DFT results

| compound | symmetry | system | theory | remark | result |
|---|---|---|---|---|---|
| Au₂Sr | Imma, no. 74 | r2SCAN structure, axes a < b < c | r²SCAN with spin–orbit coupling | - | ballistic conductance per area (across the (001) plane) 0.392 ×10¹⁵ S/m²; ballistic conductance per area (across the (100) plane) 0.410 ×10¹⁵ S/m²; ballistic conductance per area (across the (010) plane) 0.287 ×10¹⁵ S/m²; ballistic conductance per area (across the (110) plane) 0.406 ×10¹⁵ S/m²; ballistic conductance per area (across the (101) plane) 0.411 ×10¹⁵ S/m²; ballistic conductance per area (across the (011) plane) 0.352 ×10¹⁵ S/m² |
| amorphous Si₃N₄ surface with 4.3 NH₂ nm⁻² and 4.3 NH nm⁻² | - | reaction Mo(PhEt)2 → Mo(PhEt)* + PhEt (Mo(PhEt)2 = bis(ethylbenzene)molybdenum) at a full inhibitor layer of acetylacetone (enol) (bound by Hacac + NH2* → C5H7O2* + NH3; 3.4 per nm²), less one molecule per cell,, 1.16 nm² cell | rev-vdW-DF2//r²SCAN+rVV10 | not checked against measurements; from a constrained structure, not a true saddle; its edge-sharing tetrahedra may be unusually reactive; one patch of a glass that a learned potential made; the slab has a lower form; the true top may be higher | transition-state energy (relative to the separated reactants) 2.62 eV; shift of the transition-state energy by the inhibitor (inhibited less uninhibited surface, each at its best site) 1.74 eV |